Computed values

r²SCAN+rVV10 run on triclinic HfZrO4(001) grown on Ni(110) (remark: an idealized interface; this method failed its lab check) finished: inverse areal capacitance of the interface with ions held fixed = 0.1 m²/F, ΔEOT (frozen ions) = 0.0 Å
r²SCAN run on crystalline Zr3TiC4/a-ZrO2, with 7 O/nm² at the interface (remark: a learned potential made the glass) finished: Φm,vac (separated metal slab) = 5.169 eV
r²SCAN+rVV10 with HSE06 band edges run on AlGaAs2(100) [zincblende (110)] deposited on hexagonal CdS(11-20) finished: VBO (AlGaAs2 relative to CdS) = 1.09 eV, CBO (AlGaAs2 relative to CdS) = 0.65 eV
a dielectric-dependent hybrid+SOC run on interface of β-Al1.25In0.25Ga0.5O3 with β-In0.5Al1.5O3, (−201) orientation, at the in-plane lattice constant of β-In0.5Al1.5O3 finished: CBO (β-In0.5Al1.5O3 relative to β-Al1.25In0.25Ga0.5O3) = 0.268 eV, computed energy gap of β-Al1.25In0.25Ga0.5O3 = 5.926 eV, computed energy gap of β-In0.5Al1.5O3 = 6.111 eV
r²SCAN+rVV10 run on BiF3(100) grown on GaO2H(100) finished: W_sep = 0.69 J/m², d_min (film–substrate) = 2.03 Å, interfacial dipole = 0.25 eV
r²SCAN run on MoNi3 on ZnO(000-1) finished: energy per unit interface area = 2.01 J/m²
a dielectric-dependent hybrid+SOC run on interface of SrHfO3 with BaSnO3, (001) orientation, at the in-plane lattice constant of PbHfO3 (remark: this method failed a lab check: barrier for electrons) finished: CBO (BaSnO3 relative to SrHfO3) = -3.334 eV
r²SCAN with HSE06 band edges run on Ta3Mo on amorphous HfSiO4 (remark: a learned potential made the glass; doubtful) finished: p-SBH = 4.605 eV
HSE06 run on InGaAs2(100) [zincblende (110)] deposited on GaSb(110) (remark: not checked against measurements) finished: VBO (InGaAs2 relative to GaSb) = -0.59 eV, CBO (InGaAs2 relative to GaSb) = -0.66 eV
r²SCAN+rVV10 run on Pnma Sb2S3(100) on P42/mnm MgF2(100) finished: W_sep = 0.20 J/m², d_min (film–substrate) = 2.82 Å, interfacial dipole = -0.71 eV
r²SCAN+rVV10 with HSE06 band edges run on SrAl4O7(100) deposited on Bi2TeO6(110) finished: VBO (SrAl4O7 relative to Bi2TeO6) = -0.02 eV, CBO (SrAl4O7 relative to Bi2TeO6) = 2.61 eV
r²SCAN+rVV10 with HSE06 band edges run on YAlO3(110) deposited on NaNO3(0001) finished: VBO (YAlO3 relative to NaNO3) = 1.39 eV, CBO (YAlO3 relative to NaNO3) = 3.62 eV
r²SCAN+rVV10 with HSE06 band edges run on hexagonal BN(0001) deposited on monoclinic Ga2O3(100) finished: VBO (BN relative to Ga2O3) = 1.41 eV, CBO (BN relative to Ga2O3) = 2.76 eV
r²SCAN+rVV10 run on Ti2O3(0001) grown on BaSe3(100) finished: d_min (film–substrate) = 2.31 Å, interfacial dipole = -0.89 eV
HSE06+SOC run on interface of In0.75Al0.1875Ga0.0625As0.5P0.5 with InP, (001) orientation, at the in-plane lattice constant of InP finished: CBO (InP relative to In0.75Al0.1875Ga0.0625As0.5P0.5) = -0.023 eV, VBO (In0.75Al0.1875Ga0.0625As0.5P0.5 relative to InP) = 0.151 eV, computed energy gap of In0.75Al0.1875Ga0.0625As0.5P0.5 = 1.256 eV, computed energy gap of InP = 1.384 eV
r²SCAN+rVV10 with HSE06 band edges run on CaCrO4(110) deposited on SrCaSi(100) finished: VBO (CaCrO4 relative to SrCaSi) = -2.73 eV, CBO (CaCrO4 relative to SrCaSi) = -0.01 eV
r²SCAN+rVV10 with HSE06 band edges run on AgI(110) with a Co2FeAl(110) overlayer (remark: this method failed a lab check: a barrier's change between two metals on one substrate) finished: n-SBH = 0.71 eV, p-SBH = 1.56 eV
r²SCAN+rVV10 run on SrPd2(100) grown on TiO2(112) (I4_1/amd) finished: d_min (film–substrate) = 2.22 Å, interfacial dipole = -2.88 eV
r²SCAN with HSE06 band edges run on Ni3Sn4/H-terminated diamond(100) interface (remark: this method failed its lab check) finished: n-SBH = 4.94 eV, p-SBH = 0.35 eV
r²SCAN with HSE06 band edges run on NbPt2 on BAs(110) (remark: this method failed its lab check) finished: n-SBH = 1.48 eV, p-SBH = 0.28 eV
r²SCAN run on Ni3Cd/a-HfO2 (remark: a learned potential made the glass; this method failed a lab check: effective work function on HfO₂) finished: effective work function = 3.963 eV
r²SCAN+rVV10 run on SiC(10−10) (4H type)/Ni(001) interface finished: metal–substrate distance = 1.54 Å
r²SCAN+rVV10 with dielectric-dependent hybrid r²SCAN band edges run on CdTe(100) deposited on AgInTe2(001), fit 2 (remark: not checked against measurements) finished: VBO (CdTe relative to AgInTe2) = -0.46 eV, CBO (CdTe relative to AgInTe2) = 0.23 eV
a dielectric-dependent hybrid+SOC run on interface of BaTiO3 with PbSnO3, (001) orientation, at the in-plane lattice constant of BaTiO3 finished: VBO (BaTiO3 relative to PbSnO3) = -0.212 eV, computed energy gap of BaTiO3 = 3.187 eV, computed energy gap of PbSnO3 = 3.181 eV